Calculations on BaPbWO$_{6}$ in No. 149 with DFT-PBEsol yield a mean electron effective mass of 0.45 m_e.

Calculations on Ca3Sc4O9 in R3 with DFT-r2SCAN yield a mean electron effective mass of 2.07 m_e.

Calculations on MgCdCuInSe$_{4}$ in No. 8 with DFT-HSE06 yield a mean electron effective mass of 0.13 m_e.

Calculations on ZnAlAsSe in No. 160 with DFT-HSE06 yield a mean electron effective mass of 0.14 m_e.

With BLYP, we obtain for Na$_{3}$Ag$_{3}$SbAs in No. 160 a mean electron effective mass of 0.21 m_e.

Calculations on RbInGeBr6 in P312 with DFT-r2SCAN yield a mean electron effective mass of 0.84 m_e.

Calculations on LaTlS$_{2}$ in No. 166 with DFT-PBEsol (remark: doubtful: two programs disagree under PBEsol) yield a mean electron effective mass of 1.07 m_e.

With revTPSS, we obtain for AlNbO4 in P21212 a mean electron effective mass of 1.24 m_e.

With DFT-HSE06, we obtain for Cs$_{3}$Sc$_{2}$AlSb$_{3}$H$_{3}$ in No. 146 a mean electron effective mass of 1.01 m_e.

With MGGAC, we obtain for Li$_{3}$TlI$_{4}$ in No. 65 a mean electron effective mass of 0.41 m_e.

Calculations on KIrSe$_{2}$ in No. 160 with TM yield a mean electron effective mass of 0.33 m_e.

Calculations on CsNaPdH$_{2}$ in No. 160 with DFT-PBEsol yield a mean electron effective mass of 0.79 m_e.

Calculations on MgBiS$_{2}$Br in No. 12 with r²SCAN+D3(BJ)-ATM yield a mean electron effective mass of 0.44 m_e.

With DFT-PBEsol, we obtain for Hf2TiSiC4 in P3m1 a mean electron effective mass of 0.50 m_e.

Calculations on TiSiC$_{2}$ in No. 186 with EV93 yield a mean electron effective mass of 0.43 m_e.

With DFT-HSE06, we obtain for Hg$_{2}$CdSTe$_{2}$ in No. 8 a mean electron effective mass of 0.04 m_e.

With revTPSS, we obtain for SnBi$_{4}$Se$_{7}$ in No. 164 a mean electron effective mass of 0.15 m_e.

With DFT-r2SCAN, we obtain for NaMgVO$_{4}$ in No. 63 (remark: doubtful) a mean electron effective mass of 5.73 m_e.

Calculations on Sr$_{2}$V$_{2}$O$_{7}$ in No. 12 with DFT-PBEsol (remark: doubtful) yield a mean electron effective mass of 2.09 m_e.

Calculations on CsK$_{2}$TlF$_{4}$ in No. 8 with DFT (LDA) yield a mean electron effective mass of 0.78 m_e.

Calculations on Be6Te5O in P31m with DFT (LDA) yield a mean electron effective mass of 0.39 m_e.

With MVS, we obtain for Ag$_{4}$In$_{3}$GaO$_{8}$ in No. 164 a mean electron effective mass of 0.33 m_e.

Calculations on ScIn$_{3}$O$_{4}$Cl$_{2}$Br$_{2}$ in No. 42 with SCAN+rVV10 yield a mean electron effective mass of 0.36 m_e.

Calculations on Ba$_{2}$SrCdS$_{4}$ in No. 65 with DFT-r2SCAN yield a mean electron effective mass of 0.26 m_e.